Computed values

We ran HSE06 hybrid DFT on a Pt atom occupying a Te lattice site (Pt_Te) in paratellurite (tellurium(IV) oxide) (remark: this charge state isn't settled) and found that its distance from the Pt atom to its nearest neighbour, O (charge 0) is 1.83 Å, its displacement of the Pt atom from the lattice site (charge 0) is 0.51 Å, its distance from the Pt atom to its nearest neighbour, O (charge -1) is 1.95 Å, its displacement of the Pt atom from the lattice site (charge -1) is 0.44 Å, its distance from the Pt atom to its nearest neighbour, O (charge -2) is 2.02 Å and its displacement of the Pt atom from the lattice site (charge -2) is 0.61 Å.
When gaseous ZrCp (name: (cyclopentadienyl)zirconium) is calculated with binary-encounter-Bethe (BEB) theory on G0W0 levels//ωB97X-D3(BJ) (remark: not checked against measurements; a ground state's spin is unsure), the electron-impact ionization rate coefficient (Maxwellian electrons, kT = 2 eV) is 4.9e-15 m³/s, the electron-impact ionization rate coefficient (Maxwellian electrons, kT = 3 eV) is 1.8e-14 m³/s, the electron-impact ionization rate coefficient (Maxwellian electrons, kT = 5 eV) is 6.4e-14 m³/s and the electron-impact ionization rate coefficient (Maxwellian electrons, kT = 10 eV) is 2.1e-13 m³/s.
We ran ωB97M-V/SMD//B3LYP-D4 on the first transition state in the aqueous oxidation of the Si-Si bond of SiF3-Si(GeH3)3 (a cluster model of SiGe) by H2O2 (3 further explicit waters, etchant at 1 mol/L, multistep oxidation; at this point: Si-O forms and H transfer) and found that its Si-Si Wiberg bond order (bond to the leaving group) is 0.88, its intrinsic atomic orbital charge on the central Si is 1.67 e, its intrinsic atomic orbital charge on the leaving Si is -0.13 e and its Si-O Wiberg bond order (forming bond) is 0.41.
We ran collision-limit rate theory on CCSD(T)//ωB97X-D3(BJ) on the abstraction reaction Al(CH₃)₂Cl + GeH₃ → Al(CH₃)₂ + GeH₃Cl in the gas phase (remark: this method's rates of abstraction were about tenfold off measurements; no saddle was found, and the real rate may be far lower) and found that its log10 of an upper bound on the rate constant in cm³ molecule⁻¹ s⁻¹ (100 °C, high-pressure limit) is -24.7, its log10 of an upper bound on the rate constant in cm³ molecule⁻¹ s⁻¹ (200 °C, high-pressure limit) is -21.4, its log10 of an upper bound on the rate constant in cm³ molecule⁻¹ s⁻¹ (300 °C, high-pressure limit) is -19.3 and its log10 of an upper bound on the rate constant in cm³ molecule⁻¹ s⁻¹ (400 °C, high-pressure limit) is -17.8.
We ran HSE06 hybrid DFT on a •N≡Ga3 dangling bond with an added F, near the interface of Al₂O₃ on GaN(0001) (depth 1.3 Å in the GaN, N-polar (0001̄) face against Al₂O₃, interface 2) (remark: one site in one model) and found that its length of the F atom's shortest bond, to N (charge state 0) is 1.437 Å.
When the reaction O-H* + InEt2(hmds) → O-InEt2* + SiMe3(NHSiMe3) (first ligand exchange; hmds = bis(trimethylsilyl)amido) on hydroxylated bixbyite In₂O₃(111) surface with a bridging OH density of 3.4 nm⁻² (in-plane supercell area 1.78 nm²) is calculated with RPBE//r²SCAN+rVV10 (remark: r2SCAN+rVV10 missed its lab check on barriers), the activation barrier (from the adsorbed state) is 0.24 eV, the transition-state energy (relative to the separated reactants) is 0.59 eV and the reverse barrier (from the adsorbed products) is 0.36 eV.
We ran PBEsol on HSE06 geometries on a Lu atom occupying a Hf lattice site adjacent to a Si atom occupying a Hf lattice site (Lu_Hf–Si_Hf) in monoclinic hafnium(IV) oxide (P2₁/c) (charge 0, spin 1/2, about C1 symmetry, nucleus: Si with 5 O at 1.67 to 1.84 Å, part of the defect, 2.95 Å from the atom with the most spin) (remark: a lower, rearranged state exists; the isotropic part lacks core polarization) and found that its isotropic ²⁹Si hyperfine coupling a is 16.3 MHz and its axial ²⁹Si hyperfine coupling b (A∥ = a + 2b) is -0.39 MHz.
When perovskite CaTiO₃:Nd,Al (1 Nd_Ca + 1 Al_Ti per 8 f.u.) (SG P1, 1 SQS cell, unstressed, pc axes a ≤ b ≤ c) is calculated with r²SCAN+rVV10 (remark: not checked against measurements; the perovskite cell's tilts and polarity may come from its cation order; the cell is polar, so this may be a frozen ferroelectric's response; includes local shifts around the defects), the ionic polarization from formal charges is 3.8 μC/cm².
When a regular Si-N bond near the interface of nitrided SiO₂ on the polar faces of 4H-SiC (0.3 Å into the amorphous SiO2 from interface 1, the Si face, (0001), of 4H-SiC against nitrided SiO2, total charge 0, reaction: among the atoms of Si-N + HCl, a step that breaks Si-C and Cl-H and forms Si-Cl, Si-C and N-H) is calculated with r2SCAN meta-GGA (remark: one path at one site in one model; the reactants have a lower arrangement; not checked against measurements), the reaction energy (final less initial state) is -1.56 eV.
We ran rev-vdW-DF2 on adsorbed CH₂ on Si-terminated CoSi₂(111) carrying 2.7 pre-adsorbed Co per nm² (slab cell with a surface area of 1.12 nm²) and found that its shortest bond from adsorbate C to surface Si is 1.84 Å, its shortest bond from adsorbate C to surface Co is 2.09 Å and its C-H bond length within the adsorbate is 1.10 Å.
When the reaction C(CH3)3* → H* + CH2C(CH3)2(g) (β-hydride elimination; the group's β H atom goes to the Ga atom that bore the alkyl) at a threefold atom at the trench's edge and the dimer atom that it bears (Ga-C(CH3)3 and bare As) on β2 phase of the otherwise clean GaAs(001)-(2×4) surface (in-plane supercell area 2.55 nm²) is calculated with HSE06-D3(BJ)//r²SCAN+rVV10 (remark: not checked against measurements), the activation barrier is 1.60 eV, the reverse barrier (from the adsorbed products) is 0.63 eV and the overall barrier (largest rise from any state to a later one, desorption included) is 1.60 eV.
When CH₂CCN* dissociating to CH₂CC* + N* on Al/Cu-terminated θ-CuAl₂(101) is calculated with rev-vdW-DF2 (remark: this method missed its lab check), the activation barrier from the adsorbed reactant is 0.79 eV.
We ran rev-vdW-DF2 on the band of the C-H stretch of CH3 bonded to C (the higher in wavenumber of 2 such; one mode per cell) at the reacting site after the step ZnEt2 → ZnEt* + Et* on bare Mo(110) (1.1 nm² cell) (remark: not checked against measurements; the product may have lower forms) and found that its infrared intensity (per cell, field normal to the surface) is 3.5 km/mol.
We ran ωB97M-V with measured sublimation enthalpies on the reaction RuCp2(g) + 15/2 O3(g) → Ru(s) + 10 CO2(g) + 5/2 H2(g) + 5/2 H2O(g) (remark: this method missed its lab check) and found that its reaction enthalpy at 298 K is -62.70 eV.
We ran r²SCAN-D4//ωB97X-D3(BJ) on the gas-phase ion-pair formation e⁻ + Fe(CO)(NO)2 → Fe(NO)2⁻ + CO⁺ + e⁻ (remark: not checked against measurements) and found that its thermochemical threshold energy at 0 K is 13.88 eV.
We ran r²SCAN ΔSCF on an In atom (with a share of the trapped electrons; neighbours O at 2.09, 2.24 and 2.26 Å; nearest metal Zn at 2.54 Å; 1.81 Å from the defect) at an O vacancy (charge 0; the missing O was bonded to 2 In, 1 Ga and 1 Zn; nearest metals Zn at 1.4 Å, In at 1.8 Å, In at 2.3 Å, Ga at 2.7 Å and Ga at 3.8 Å) in non-crystalline In–Ga–Zn oxide with [In]:[Ga]:[Zn] = 2:3:1 (remark: not checked against measurements; a learned potential made the glass) and found that its core-level In 3d binding-energy shift (relative to its element's mean in the defect-free film) is -0.38 eV.
We ran HSE06 on r²SCAN geometries on wurtzite CdS, space group P6₃mc (No. 186), doped with Ga at 2.78% of the Cd sites (5.5×10^20 cm^-3) (neutral dopant repeated periodically, cell clamped at the dopant-free r2SCAN+rVV10 lattice, SO coupling ignored) (remark: this method missed its lab check) and found that its rise of the absorption edge (undoped host with as many electrons in rigid bands) is 1.106 eV, its optical effective mass (undoped host with as many electrons in rigid bands) is 0.358 m_e and its unscreened plasma energy (undoped host with as many electrons in rigid bands) is 1.46 eV.
We ran r²SCAN+rVV10 on CH₄ adsorbate on fluorinated MgO(111), σ(bridging F) = 13.1 nm⁻² (1.09 intact molecules per nm²) and found that its deformation energy of the surface is 0.00 eV, its deformation energy of the adsorbate is 0.00 eV, its interaction energy of the deformed adsorbate and surface is -0.10 eV, its nonlocal dispersion term of the adsorption energy is -0.08 eV, its zero-point energy change on adsorption is 0.02 eV and its highest harmonic wavenumber of the adsorbate is 3147 cm-1.
We ran DD-PBE0 on HSE06 geometries on Ni on La's site in hexagonal La2O3 (P-3m1) (charge 0, spin 3/2, about C3v symmetry, nucleus: La with 7 O at 2.36 to 2.77 Å, 3.93 Å from the atom with the most spin, mean of 6 alike) (remark: hardly checked against measurements for such a metal; the isotropic part lacks core polarization) and found that its isotropic ¹³⁹La hyperfine coupling a is 6.29 MHz and its axial ¹³⁹La hyperfine coupling b (A∥ = a + 2b) is 1.37 MHz.
When the reactant complex of the gas-phase ligand exchange AlF3 + Si(CH3)3(N(CH3)2) → Al(N(CH3)2)F2 + SiF(CH3)3 (2S+1 = 1) is calculated with ωB97X-D3(BJ), the Si-F distance (bond that the reaction forms) is 3.27 Å and the Si-F Mayer bond order (bond that the reaction forms) is 0.02.
We ran rev-vdW-DF2 on r²SCAN+rVV10 geometries on the reaction Si-H + H2S → Si-SH + H2 of one molecule with one Si-H bond in amorphous H₁₂Si₁₀₈ (a-Si:H, 10 at.% H) (d(Si–H) = 1.5 Å for a single typical bond, attacked Si: 1 H, 3 Si, leaving H: 1 Si) (remark: not checked against measurements; a learned potential made the glass; other bonds change too; some cells of the glass have a lower form) and found that its energy of the molecule beside the bond before it reacts (relative to the free gas and the empty glass) is -0.40 eV.
When a top Zr atom (originally bonded to 6 F; already out on the surface, 6.4 Å from its lattice site) carrying 1 SCH3 (the surface has 1 F fewer) on fluorinated (1̄11) surface of monoclinic ZrO₂ with 18.0 F atoms per nm² (after surface restructuring, in a cell of 1.33 nm²) is calculated with r²SCAN+rVV10 (remark: the surface has many rebuilt forms, and lower ones may exist; the surface is metastable, as it has a lower form), the Bader charge of the Zr atom is 2.70 e, the total Bader charge of the ligands is -0.46 e, the outward displacement of the Zr atom is -1.34 Å, the length of the Zr atom's shortest bond to the surface is 2.12 Å and the number of the Zr atom's remaining bonds to the surface is 3.
When a K interstitial defect (Kᵢ) in YAG (yttrium aluminium garnet) (Ia3̄d) is calculated with DD-RSH-CAM (remark: a lower state may be missing; the carriers may be the host's own; this method missed its lab check on levels), the emission width at 300 K (hole capture at charge 0) is 0.70 eV.
When the bond scission step SiHCl₃* → SiCl₃* + H* on the Co/Si-terminated (100) facet of CoSi at an initial coverage of 8.5 Cl* per nm² (slab cell with a surface area of 1.17 nm²) is calculated with harmonic transition-state theory on rev-vdW-DF2 (remark: this method missed its lab check on clean surfaces' barriers; the surface itself rearranges; the layer rearranges into a higher form than its reference, and a lower one may exist; may be too fast, as any rise to the separated fragments isn't counted), the log10 of the forward rate constant in s⁻¹ (200 °C) is -7.8, the log10 of the forward rate constant in s⁻¹ (300 °C) is -4.4 and the log10 of the forward rate constant in s⁻¹ (400 °C) is -2.0.